DFT-PBEsol run on bare Rh(111), band of the skeletal bend at N bonded to two C and two Rh (mixed with the skeletal bend at Rh bonded to N and 9 Rh; the lower in wavenumber of 2 such; one mode per cell) at the reacting site before the step NMe2* + H* → HNMe2 (earlier: HNMe2 dissociates at a bond to H), 1.0 nm² cell (remark: such values missed their lab check in r2SCAN+rVV10) finished: ν̃_harm = 306 cm⁻¹
r²SCAN+rVV10 run on O₂ on GaN(0001) with 0.75 Cl per top Ga atom, non-dissociative adsorption, θ = 0.95 nm⁻² (remark: the slab has an unscreened polarization field) finished: shortest nonbonded O···Cl distance between adsorbate O and surface Cl = 3.38 Å, largest O-O bond length change upon adsorption = 0.001 Å